Simulation summary

| crystal | case | method | calculated bandgap [eV] | experiment |
|---|---|---|---|---|
| cubic strontium titanate | -3% [111] uniaxial strain | HSE06 | 3.21 | unstrained SrTiO3 (Pm-3m): band gap 3.2 eV (bulk) |